At the r2SCAN level, a neutral Cu vacancy (site 1 of 2) in Cu6InGa (P-6m2) (24-atom cell) shows an average outward displacement of the defect's nearest neighbors of -0.012 Å and a largest atomic shift in the host crystal of 0.152 Å. At the r2SCAN level, a neutral Ca vacancy in CaRh2 (Fd-3m) (24-atom cell) shows an average outward displacement of the defect's nearest neighbors of -0.025 Å and a largest atomic shift in the host crystal of 0.359 Å. At the r2SCAN level, a neutral silver-site vacancy (site 1 of 2) in Ag2SnSbTe4 (P2/m, #10) (simulation box of 32 atoms) shows an average outward displacement of the defect's nearest neighbors of 0.030 Å and a largest atomic shift in the host crystal of 0.107 Å. According to r2SCAN, a neutral titanium-site vacancy (14-fold site) in Ti2V5W5 (P3m1, #156) (simulation box of 36 atoms) has an average outward displacement of the defect's nearest neighbors of -0.045 Å and a largest atomic shift in the host crystal of 0.109 Å. According to r2SCAN, a neutral As vacancy (site 3 of 4) in In5Al2As7 (I-4m2) (28-atom cell) has an average outward displacement of the defect's nearest neighbors of -0.162 Å and a largest atomic shift in the host crystal of 0.755 Å. At the PBEsol level, a neutral Mn-on-P antisite in MnMoP2 (P63/mmc) (32-atom cell) shows an average outward displacement of the defect's nearest neighbors of 0.110 Å and a largest atomic shift in the host crystal of 0.227 Å. At the r2SCAN level, a neutral iodine-site vacancy in Rb4AuICl2 (P2/m, #10) (simulation box of 32 atoms) shows an average outward displacement of the defect's nearest neighbors of -0.071 Å and a largest atomic shift in the host crystal of 0.079 Å. According to r2SCAN, a neutral germanium-on-arsenic antisite defect in BeCdGe2As4 (I-4, #82) (simulation box of 32 atoms) has an average outward displacement of the defect's nearest neighbors of -0.006 Å and a largest atomic shift in the host crystal of 0.083 Å. At the r2SCAN level, a neutral tungsten-site vacancy (site 1 of 8) in ordered Ta0.75Nb0.25W2 (P3m1, #156) (simulation box of 36 atoms) shows an average outward displacement of the defect's nearest neighbors of -0.036 Å and a largest atomic shift in the host crystal of 0.104 Å. At the r2SCAN level, a neutral W vacancy (next to 6 Mo and 2 W) in Nb2W3Mo2 (R-3m) (28-atom cell) shows an average outward displacement of the defect's nearest neighbors of 0.016 Å and a largest atomic shift in the host crystal of 0.041 Å. At the r2SCAN level, a neutral Hf vacancy in MgSc2HfN4 (P2/m) (32-atom cell) shows an average outward displacement of the defect's nearest neighbors of 0.177 Å and a largest atomic shift in the host crystal of 0.186 Å. At the r2SCAN level, a neutral Mg-on-Sr antisite (next to 12 Ag, 3 Mg and 1 Sr) in Sr3MgAg8 (Cm) (36-atom cell) shows an average outward displacement of the defect's nearest neighbors of -0.111 Å and a largest atomic shift in the host crystal of 0.331 Å.